Computed values

- wurtzite AlN (P63mc), B on Al's site: DD-RSH-CAM distance from the B atom to its nearest neighbour, N (charge +1) 1.53 Å, displacement of the B atom from the lattice site (charge +1) 0.52 Å
- a 2-atom Re cluster on β-Si3N4(10-10) with 4.5 NH2 and 4.5 NH per nm², unreacted with the surface: rev-vdW-DF2 (remark: the same calculation in r2SCAN+rVV10 missed its lab check; may include a change of the surface itself; the flat form isn't level) energy of the heaped or upright form less the flat-lying form -0.03 eV
- HfSiO4 (I41/amd), Fe on Hf's site, in its lowest form at each charge: HSE06 (remark: the spin is unsure; the supercell may bias an open shell's anisotropy; not checked against measurements) transition level above the valence band top at a hydrostatic volume change of -1.5% (0/-1) 0.632 eV, transition level above the valence band top at a hydrostatic volume change of +1.5% (0/-1) 0.655 eV, transition level above the valence band top at -2% biaxial strain in the (001) plane (0/-1) 0.643 eV, transition level above the valence band top at +2% biaxial strain in the (001) plane (0/-1) 0.642 eV, transition level above the valence band top at -1% strain under uniaxial stress along [100] in the most favourable orientation (0/-1) 0.654 eV, transition level above the valence band top at +1% strain under uniaxial stress along [100] in the most favourable orientation (0/-1) 0.655 eV
- amorphous indium gallium oxide with an atomic In:Ga ratio of 1:1, In atom (bonded to 4 O; to 5 O without the defect; 2.47 Å from the defect) at an O vacancy (charge +2; the missing O was bonded to 1 In and 2 Ga; nearest metals Ga at 2.2 Å, Ga at 2.3 Å, In at 2.5 Å, Ga at 2.8 Å and Ga at 3.6 Å): HSE06 on r2SCAN geometries (remark: such values missed their lab check, which had only other elements; a learned potential made the glass) quadrupole coupling C_Q of ¹¹⁵In -153 MHz
- Mg on Ga's site with added H near the interface of Si3N4 on the polar faces of GaN, 5.9 Å into the GaN from interface 1, the Ga face, (0001), of GaN against Si3N4: r²SCAN (remark: one site in one model; not checked against measurements) passivation reaction energy (negative if exothermic) exchanging atoms with H2 molecules (Fermi level at mid-gap of GaN) 0.14 eV
- an O vacancy with added H near the interface of amorphous HfO2 on amorphous Al2O3, 5.0 Å into the amorphous Al2O3 from interface 1: HISS (remark: one site in one model; a metastable level in HSE06; the glass itself may hold the carrier; the same calculation in HSE06 missed its lab check) transition level above valence band of amorphous HfO2 (+1/0) 5.55 eV
- isolated Mo adatom on Al(111) with 25% Ga in the top layer: transition-state theory on r2SCAN+rVV10 (remark: not checked against measurements; the adatom is metastable, as it's lower once it enters or rearranges the surface; functionals disagree on its spin; the added element's arrangement is assumed; only a scale, as the barrier is under 3 kT) rate per path of hopping in the easiest direction (400 °C) 3.7e+11 s⁻¹
- conversion of H3PO4 and Hf(OH)(OSiH3)3 to P(O)(OH)2(OHf(OH)(OSiH3)2) and SiH3(OH) in aqueous medium, in pure water, 1 M undissociated molecules, continuum solvation only: ωB97M-V/C-PCM//B3LYP-D4 (remark: checked against only a few measurements) Gibbs energy of reaction at 25 °C 10.6 kJ/mol
- solid Y(hfac)3(C4H6N2)2 (C4H6N2 has SMILES Cn1ccnc1), hypothetical molecular crystal isostructural with the Dy analogue, space group C2/c, 2 f.u. per primitive cell, ordered approximation to a disordered crystal: r2SCAN-D4//rev-vdW-DF2 (remark: the same calculation in rev-vdW-DF2 missed its lab check on differences between like compounds; melting and decomposition are ignored; this method overstates metal-organics' vapor pressures, on average over tenfold; a very soft mode may overstate the entropy and pressure) log10 of the vapor pressure in Pa (25 °C) -3.9, log10 of the vapor pressure in Pa (75 °C) -0.1, log10 of the vapor pressure in Pa (125 °C) 2.8, log10 of the vapor pressure in Pa (175 °C) 5.0, sublimation temperature at a vapor pressure of 1 Torr 385 K
- O-deficient site (V_O) with added H close to the a-ZrO2/a-Al2O3 interface, 5.4 Å from interface 1 on the amorphous ZrO2 side: TASK (remark: one site in one model; a metastable level in HSE06; the passivant doesn't stay bonded at the defect; the same calculation in HSE06 missed its lab check) transition level above valence band of amorphous ZrO2 (+2/+1) 1.18 eV
- 4H-silicon carbide, Cl_C-Mg_Si associate, most stable geometry for each charge state: DD-r2SCAN (remark: not checked against measurements) relaxation volume (charge +1, Fermi level at the valence band top) 15.4 Å³, relaxation volume (charge +1, Fermi level at the conduction band bottom) 15.8 Å³, slope of the formation energy with tensile biaxial strain in the (001) plane (charge +1, Fermi level at the valence band top) -429 meV/%, slope of the formation energy with tensile strain under uniaxial stress along [100] (charge +1, Fermi level at the valence band top, minimum over orientations) -216 meV/%, slope of the formation energy with tensile strain under uniaxial stress along [100] (charge +1, Fermi level at the valence band top, maximum over orientations) -149 meV/%
- SiH4* dissociation into SiH3* + H* on the Mo(110) surface at an acac coverage of 2.3 nm⁻², 1.75 nm² cell, acac: acetylacetonate: harmonic transition-state theory on optB88-vdW//rev-vdW-DF2 (remark: the same calculation in rev-vdW-DF2 missed its lab check on clean surfaces' barriers; an adsorbed state may be short-lived; it may split as it lands; the layer has a lower arrangement that the search missed; no saddle, as the path falls straight to the products) log10 of the forward rate constant in s⁻¹ (200 °C) 12.5, log10 of the forward rate constant in s⁻¹ (300 °C) 12.6, log10 of the forward rate constant in s⁻¹ (400 °C) 12.7
- defective BaZrO3 in the perovskite structure with 1 O vacancy and 1 Zr-site Ca per 8 f.u., lowest-energy configuration found, zero stress, space group Pm, pseudocubic axes with a ≤ b ≤ c: r2SCAN+rVV10 (remark: not checked against measurements; includes local shifts around the defects) mean polar displacement of Zr along a 0.014 Å, mean polar displacement of Zr along b 0.008 Å, mean polar displacement of Zr along c 0.000 Å
- W(110)/a-Al2O3/W(110) (+6.2 O/nm²), O atom (bonded to 3 Al at 1.78 to 1.92 Å; 2.5 Å from the defect's centre; 3.7 Å into the amorphous Al2O3 from the electrode's outer plane) at an O vacancy (1.4 Å outside the electrode's outer plane) in a stack: r2SCAN ΔSCF (remark: atoms' shifts narrowly missed their lab check; one small model of the interface; the stack has a lower, rebuilt form; the shift's zero is unsure by a few tenths of an eV) core-level O 1s binding-energy shift (relative to the mean line 3 to 5.5 Å from the metal in the amorphous Al2O3 without the defect) -0.05 eV
- amorphous In-Zn oxide (In:Zn = 1:2), O atom (neighbours Zn at 2.03 Å (which has 4 O), Zn at 2.06 Å (4 O), Zn at 2.11 Å (5 O), In at 2.38 Å (6 O)), defect-free, quenched sample 1, 1 eV broadening, energy scale calibrated to ZnO's measured peak: r2SCAN with a full core hole (remark: not checked against measurements; a learned potential made the glass) peak cross-section of the O K-edge absorption (1st of 2 peaks) 1.20 Mb, peak cross-section of the O K-edge absorption (2nd of 2 peaks) 0.78 Mb
- polar orthorhombic (Pca21) ZrO2 with Y on 12.5% of the cation sites and compensating vacancies on 3.12% of the O sites, clamped to the polar phase's (001) plane at -2% biaxial strain, in its own lowest orientation, one quasi-random Zr28Y4O62 cell: r2SCAN+rVV10 (remark: not checked against measurements) shortest edge of the pseudocubic cell 4.999 Å, middle edge of the pseudocubic cell 5.177 Å, longest edge of the pseudocubic cell 5.321 Å
- hydroxylated monoclinic HfO2(-111) surface bearing 2.3 terminal OH and 2.3 bridging OH per nm², reaction O-H* + AlHMe2 → O-AlMe2* + H2 (first ligand exchange), simulation box cross-sectional area: 1.31 nm2: transition-state theory on rev-vdW-DF2//r2SCAN+rVV10 (remark: r2SCAN+rVV10 missed its lab check on barriers) log10 of the rate constant of crossing the barrier in s⁻¹ (from the adsorbed state, 100 °C) 4.3, log10 of the rate constant of crossing the barrier in s⁻¹ (from the adsorbed state, 200 °C) 6.3, log10 of the rate constant of crossing the barrier in s⁻¹ (from the adsorbed state, 300 °C) 7.6, log10 of the rate constant of crossing the barrier in s⁻¹ (from the adsorbed state, 400 °C) 8.5
- amorphous In-Ga-Zn oxide (In:Ga:Zn = 1:4:1), Ga atom (bonded to 4 O at 1.83 to 1.87 Å), defect-free, quenched sample 4: r2SCAN with semicore states (remark: such values missed their lab check; a learned potential made the glass) quadrupole coupling C_Q of ⁷¹Ga -11.7 MHz
- α-alumina (R-3c), La_Al-Mg_Al associate, most stable geometry for each charge state: HSE06 (remark: not checked against measurements) change in formation energy at a hydrostatic volume change of -1.5% (charge -1, Fermi level at the valence band top) 534 meV, change in formation energy at a hydrostatic volume change of +1.5% (charge -1, Fermi level at the valence band top) -524 meV, change in formation energy at -2% biaxial strain in the (001) plane (charge -1, Fermi level at the valence band top) 1443 meV, change in formation energy at +2% biaxial strain in the (001) plane (charge -1, Fermi level at the valence band top) -1579 meV, change in formation energy at -1% strain under uniaxial stress along [100] in the most favourable orientation (charge -1, Fermi level at the valence band top) 233 meV, change in formation energy at +1% strain under uniaxial stress along [100] in the most favourable orientation (charge -1, Fermi level at the valence band top) -300 meV
- the gas-phase ligand exchange Rh(hfac)(CO)2 + Zn(C2H5)2 → Rh(C2H5)(CO)2 + Zn(C2H5)(hfac), hfac: hexafluoroacetylacetonate: ωB97X-D3(BJ) activation entropy at 298 K and 1 bar (from separated reactants, singlet path) -195.3 J/(mol K), zero-point contribution to the activation enthalpy (from separated reactants, singlet path) 1.7 kJ/mol
- C (carbon) (Fd-3m), point defect Hf_C, charge -1, spin 1/2, about D2d symmetry, nucleus: C with 4 C at 1.54 to 1.55 Å, 4.37 Å from the atom with the most spin, mean of 8 alike: r2SCAN on HSE06 geometries (remark: in a test radical the isotropic part was over 25% off the all-electron value) isotropic ¹³C hyperfine coupling a 7.54 MHz, axial ¹³C hyperfine coupling b (A∥ = a + 2b) 0.53 MHz
- adsorbate-free (111) surface of CoSi2 with Si/Co/Si as its top three atomic layers, O atom (in C4CoO4; bonded to C; O-C 1.18 Å) of reacted Co2(CO)8 (split into 2 × C4CoO4 (on Co and Si)), surface coverage 0.91 nm⁻²: PBEsol ΔSCF on r2SCAN+rVV10 geometries (remark: not checked against measurements; other products may be lower) core-level O 1s binding-energy shift (relative to O bonded to C in gaseous Co2(CO)8, a mean over 6 such atoms, after adding the adsorbate-free surface's work function) -3.73 eV
- [TiCl3(OH)2(H2O)]²⁻(aq), distorted octahedral, S = 1/2: ωB97M-V/SMD//B3LYP-D4 with no outer waters HOMO energy -7.461 eV, LUMO energy (may be a diffuse state) 0.678 eV, continuum solvation energy -774.4 kJ/mol, dipole moment (about the center of mass) 7.40 D
- hydroxylated α-cristobalite SiO2(101) (single silanols, 4.9 OH/nm²), reaction Mg-O-H* + InMe3 → Mg-O-InMe2* + CH4 (next cycle's ligand exchange; following O-H* + MgCp2 → O-Mg(C5H5)* + CpH and then O-Mg(C5H5)* + H2O → O-Mg(OH)* + CpH; the grafted Mg is bonded to two O and one OH of the surface), simulation box cross-sectional area: 1.63 nm2: HSE06-D3(BJ)//r2SCAN+rVV10 (remark: not checked against measurements; the reference surface relaxed to a lower form; the starting fragment isn't quite the equation's) adsorption energy before reaction (negative if bound) -1.17 eV, reaction energy (from the separated reactants to the separated products) -2.20 eV, reaction energy (from the separated reactants to the adsorbed products, before desorption) -2.29 eV, desorption energy of the gaseous product 0.10 eV